transition-state theory with Eckart tunneling on PBE0-D3(BJ)//ωB97X-D3(BJ) predicts that the protonolysis reaction Ta(NH₂)₂Br₃(g) + NH₃(g) → Ta(NH₂)₃Br₂(g) + HBr(g) (remark: the same calculation in ωB97M-V missed its lab check on rates) has a log10 of the rate constant in cm³ molecule⁻¹ s⁻¹ (100 °C, high-pressure limit) of -17.4, a log10 of the rate constant in cm³ molecule⁻¹ s⁻¹ (200 °C, high-pressure limit) of -16.2, a log10 of the rate constant in cm³ molecule⁻¹ s⁻¹ (300 °C, high-pressure limit) of -15.6 and a log10 of the rate constant in cm³ molecule⁻¹ s⁻¹ (400 °C, high-pressure limit) of -15.3. transition-state theory with Eckart tunneling on r²SCAN-D4//ωB97X-D3(BJ) predicts that the gas-phase formation of SnBrCl and BBr₂Cl from SnCl₂ and BBr₃ via ligand exchange (remark: not checked against measurements; overstated, as the saddle lies below the reactants) has a log10 of the rate constant in cm³ molecule⁻¹ s⁻¹ (100 °C, high-pressure limit) of -13.4, a log10 of the rate constant in cm³ molecule⁻¹ s⁻¹ (200 °C, high-pressure limit) of -13.7, a log10 of the rate constant in cm³ molecule⁻¹ s⁻¹ (300 °C, high-pressure limit) of -13.9 and a log10 of the rate constant in cm³ molecule⁻¹ s⁻¹ (400 °C, high-pressure limit) of -14.1. transition-state theory with Eckart tunneling on ωB97M-V//ωB97X-D3(BJ) predicts that the protonolysis reaction SiH₂I₂(g) + (CH₃)₂NNH₂(g) → SiH₂INHN(CH₃)₂(g) + HI(g) (remark: this method missed its lab check on rates) has a log10 of the rate constant in cm³ molecule⁻¹ s⁻¹ (100 °C, high-pressure limit) of -16.6, a log10 of the rate constant in cm³ molecule⁻¹ s⁻¹ (200 °C, high-pressure limit) of -16.3, a log10 of the rate constant in cm³ molecule⁻¹ s⁻¹ (300 °C, high-pressure limit) of -16.1 and a log10 of the rate constant in cm³ molecule⁻¹ s⁻¹ (400 °C, high-pressure limit) of -15.9. transition-state theory with Eckart tunneling on r²SCAN-D4//ωB97X-D3(BJ) gives the protonolysis reaction WBr₅(g) + HI(g) → WBr₄I(g) + HBr(g) (remark: the same calculation in ωB97M-V missed its lab check on rates; strong spin-orbit coupling is left out) a log10 of the rate constant in cm³ molecule⁻¹ s⁻¹ (100 °C, high-pressure limit) of -15.2, a log10 of the rate constant in cm³ molecule⁻¹ s⁻¹ (200 °C, high-pressure limit) of -14.9, a log10 of the rate constant in cm³ molecule⁻¹ s⁻¹ (300 °C, high-pressure limit) of -14.7 and a log10 of the rate constant in cm³ molecule⁻¹ s⁻¹ (400 °C, high-pressure limit) of -14.5. transition-state theory with Eckart tunneling on r²SCAN-D4//ωB97X-D3(BJ) gives the gas-phase reaction Hf(MeCp)2(CH3)2 + Si(OH)(CH3)(OSiH3)2 → Hf(OSi(CH3)(OSiH3)2)(MeCp)2(CH3) + CH4 (second reactant: a molecular model of a silanol beside a methyl; surface modeled: a low-k organosilicate) (remark: not checked against measurements; overstated, as the saddle lies below the reactants) a log10 of the rate constant in cm³ molecule⁻¹ s⁻¹ (100 °C, high-pressure limit) of -18.4, a log10 of the rate constant in cm³ molecule⁻¹ s⁻¹ (200 °C, high-pressure limit) of -18.5, a log10 of the rate constant in cm³ molecule⁻¹ s⁻¹ (300 °C, high-pressure limit) of -18.5 and a log10 of the rate constant in cm³ molecule⁻¹ s⁻¹ (400 °C, high-pressure limit) of -18.5. transition-state theory with Eckart tunneling on ωB97M-V//ωB97X-D3(BJ) predicts that the gas-phase oxidative addition WCp2 + H2 → WH2Cp2 (remark: this method missed its lab check on rates; spin-contaminated; needs a change of spin, so may be far slower; another path, which needs no crossing of spins, may set the rate; may be far slower at low pressure; strong spin-orbit coupling is left out) has a log10 of the rate constant in cm³ molecule⁻¹ s⁻¹ (100 °C, singlet path, high-pressure limit) of -17.4, a log10 of the rate constant in cm³ molecule⁻¹ s⁻¹ (200 °C, singlet path, high-pressure limit) of -16.0, a log10 of the rate constant in cm³ molecule⁻¹ s⁻¹ (300 °C, singlet path, high-pressure limit) of -15.0 and a log10 of the rate constant in cm³ molecule⁻¹ s⁻¹ (400 °C, singlet path, high-pressure limit) of -14.3. transition-state theory with Eckart tunneling on ωB97M-V//ωB97X-D3(BJ) predicts that the formation of Zn(C₂H₄)(C₂H₅) and NH₃ from Zn(C₂H₅)₂ and NH₂ via gas-phase abstraction (remark: overstated, as the saddle lies below the reactants) has a log10 of the rate constant in cm³ molecule⁻¹ s⁻¹ (100 °C, high-pressure limit) of -10.9, a log10 of the rate constant in cm³ molecule⁻¹ s⁻¹ (200 °C, high-pressure limit) of -11.4, a log10 of the rate constant in cm³ molecule⁻¹ s⁻¹ (300 °C, high-pressure limit) of -11.7 and a log10 of the rate constant in cm³ molecule⁻¹ s⁻¹ (400 °C, high-pressure limit) of -11.9. transition-state theory with Eckart tunneling on PBE0-D3(BJ)//ωB97X-D3(BJ) gives the protonolysis reaction Zr(NH₂)Cl₃(g) + NH₃(g) → Zr(NH₂)₂Cl₂(g) + HCl(g) (remark: the same calculation in ωB97M-V missed its lab check on rates; a lower saddle may exist) a log10 of the rate constant in cm³ molecule⁻¹ s⁻¹ (100 °C, high-pressure limit) of -25.2, a log10 of the rate constant in cm³ molecule⁻¹ s⁻¹ (200 °C, high-pressure limit) of -22.8, a log10 of the rate constant in cm³ molecule⁻¹ s⁻¹ (300 °C, high-pressure limit) of -21.1 and a log10 of the rate constant in cm³ molecule⁻¹ s⁻¹ (400 °C, high-pressure limit) of -20.0. transition-state theory with Eckart tunneling on PBE0-D3(BJ)//ωB97X-D3(BJ) gives the protonolysis reaction SiBr₂Cl₂(g) + HCl(g) → SiBrCl₃(g) + HBr(g) (remark: the same calculation in ωB97M-V missed its lab check on rates) a log10 of the rate constant in cm³ molecule⁻¹ s⁻¹ (100 °C, high-pressure limit) of -34.1, a log10 of the rate constant in cm³ molecule⁻¹ s⁻¹ (200 °C, high-pressure limit) of -29.7, a log10 of the rate constant in cm³ molecule⁻¹ s⁻¹ (300 °C, high-pressure limit) of -26.7 and a log10 of the rate constant in cm³ molecule⁻¹ s⁻¹ (400 °C, high-pressure limit) of -24.7. transition-state theory with Eckart tunneling on ωB97M-V//ωB97X-D3(BJ) predicts that the gas-phase ligand exchange IrCl(CO)3 + SiH2Cl2 → IrH(CO)3 + SiHCl3 (remark: not checked against measurements) has a log10 of the rate constant in cm³ molecule⁻¹ s⁻¹ (100 °C, high-pressure limit) of -19.2, a log10 of the rate constant in cm³ molecule⁻¹ s⁻¹ (200 °C, high-pressure limit) of -18.4, a log10 of the rate constant in cm³ molecule⁻¹ s⁻¹ (300 °C, high-pressure limit) of -17.9 and a log10 of the rate constant in cm³ molecule⁻¹ s⁻¹ (400 °C, high-pressure limit) of -17.5. transition-state theory with Eckart tunneling on PBE0-D3(BJ)//ωB97X-D3(BJ) gives the protonolysis reaction Si(CH₃)₃(NH₂)(g) + NH₃(g) → Si(CH₃)₂(NH₂)₂(g) + CH₄(g) (remark: the same calculation in ωB97M-V missed its lab check on rates) a log10 of the rate constant in cm³ molecule⁻¹ s⁻¹ (100 °C, high-pressure limit) of -39.9, a log10 of the rate constant in cm³ molecule⁻¹ s⁻¹ (200 °C, high-pressure limit) of -34.5, a log10 of the rate constant in cm³ molecule⁻¹ s⁻¹ (300 °C, high-pressure limit) of -30.9 and a log10 of the rate constant in cm³ molecule⁻¹ s⁻¹ (400 °C, high-pressure limit) of -28.3. transition-state theory with Eckart tunneling on PBE0-D3(BJ)//ωB97X-D3(BJ) gives the protonolysis reaction NbH₂F₃(g) + H₂(g) → NbH₃F₂(g) + HF(g) (remark: the same calculation in ωB97M-V missed its lab check on rates) a log10 of the rate constant in cm³ molecule⁻¹ s⁻¹ (100 °C, high-pressure limit) of -27.7, a log10 of the rate constant in cm³ molecule⁻¹ s⁻¹ (200 °C, high-pressure limit) of -24.3, a log10 of the rate constant in cm³ molecule⁻¹ s⁻¹ (300 °C, high-pressure limit) of -22.2 and a log10 of the rate constant in cm³ molecule⁻¹ s⁻¹ (400 °C, high-pressure limit) of -20.6.